DFT results

Calculations on H abstraction from HCOOH* by Me-amd* yielding HCOO* and HMe-amd* on the (111) surface of copper (HMe-amd: N,N'-dimethylacetamidine, Me-amd: N,N'-dimethylacetamidinate) with r2SCAN+rVV10//rev-vdW-DF2 (remark: not checked against measurements) yield a reaction energy (each species adsorbed separately) of -0.42 eV.